DFT results

intermetallic MgPt2Cu (P4/mmm, tetragonal) | r²SCAN | net magnetization 0.00 Bohr magnetons per atom
potassium gold mercury oxide K6Au2HgO2 (Fd-3m, cubic) | r2SCAN+rVV10 | net magnetization 0.00 Bohr magnetons per atom
MgSc3Rh4Te4 (P-43m) | r2SCAN+rVV10 | net magnetization 0.00 Bohr magnetons per atom
C5MoScW2Zr (Pm, monoclinic) | LDA | net magnetization 0.00 Bohr magnetons per atom
magnesium nickel indium nitride MgNi21In6N7 (R-3, rhombohedral) | r²SCAN | net magnetization 0.00 Bohr magnetons per atom
B12BaCa2O21 (Pm, monoclinic) | r²SCAN | net magnetization 0.00 Bohr magnetons per atom
lanthanum tungsten oxide La2W2O9 (P-1, triclinic) | r²SCAN | net magnetization 0.00 Bohr magnetons per atom
AgAsO3 (F-43m, cubic) | r²SCAN | net magnetization 0.00 Bohr magnetons per atom
NaPr9Si6O24S2 (P3) | r²SCAN (remark: 4f moments left out) | net magnetization 0.00 Bohr magnetons per atom
La2BiN (P4/nmm) | r2SCAN+rVV10 | net magnetization 0.00 Bohr magnetons per atom
CaPtSn (P-62m) | r²SCAN | net magnetization 0.00 Bohr magnetons per atom
GdLiMg5O12Sr5 (P21/m, monoclinic) | HSEsol (remark: the magnetic order is undecided) | net magnetization 0.29 Bohr magnetons per atom
AsBiSe3 (P21/c, monoclinic) | vdW-DF-cx | net magnetization 0.00 Bohr magnetons per atom
Al5Ta24Se49 (Cm) | r2SCAN+D4 (remark: the magnetic order is undecided) | net magnetization 0.02 Bohr magnetons per atom
aluminum chromium nitride Al2Cr3N6 (P6322, hexagonal) | r²SCAN | net magnetization 0.00 Bohr magnetons per atom
Mg2Pt2SnO6(OH)4 (R-3) | HSEsol | net magnetization 0.00 Bohr magnetons per atom
A15 SbV3 | PBEsol | net magnetization 0.00 Bohr magnetons per atom
Ag3(SO4)4 (P-1) | r²SCAN (remark: the magnetic order is undecided) | net magnetization 0.04 Bohr magnetons per atom
lithium calcium copper oxide LiCa3Cu12O16 (Fm-3, cubic) | HSE06 (remark: the magnetic order is undecided) | net magnetization 0.09 Bohr magnetons per atom
Mg3SeSi (R-3m, rhombohedral) | r2SCAN+rVV10 | net magnetization 0.00 Bohr magnetons per atom
Ba4Ni4CrO3(PO4)(P2O7)3 (P1) | r2SCAN+U (remark: the magnetic order is undecided) | net magnetization 0.07 Bohr magnetons per atom
bixbyite-type O3V2 | r²SCAN (remark: the magnetic order is undecided) | net magnetization 0.80 Bohr magnetons per atom
ordered Ga0.5Al0.5Sb (R3m, rhombohedral) | r²SCAN | net magnetization 0.00 Bohr magnetons per atom
Ag16AtCdIn15S15Se16 (P1, triclinic) | HSEsol | net magnetization 0.00 Bohr magnetons per atom
intermetallic RhAl2 (I4/mmm, tetragonal) | PBEsol | net magnetization 0.00 Bohr magnetons per atom
GdGe38NaSe32Te8 (P1, triclinic) | r²SCAN (remark: the magnetic order is undecided) | net magnetization 0.09 Bohr magnetons per atom
Bi4CaO13Si3 (P63, hexagonal) | r²SCAN | net magnetization 0.00 Bohr magnetons per atom
Ag16RhB15O32 (P1) | r2SCANh (remark: the magnetic order is undecided) | net magnetization 0.03 Bohr magnetons per atom
intermetallic V2W (Fmmm, orthorhombic) | r²SCAN | net magnetization 0.00 Bohr magnetons per atom
PTe2Zr2 (P-3m1, trigonal) | r2SCAN+rVV10 | net magnetization 0.00 Bohr magnetons per atom
CsPaAs2 (P63/mmc) | r²SCAN | net magnetization 0.00 Bohr magnetons per atom
Cl5FN3Nb4Ti2 (Pc, monoclinic) | r2SCAN+D4 | net magnetization 0.00 Bohr magnetons per atom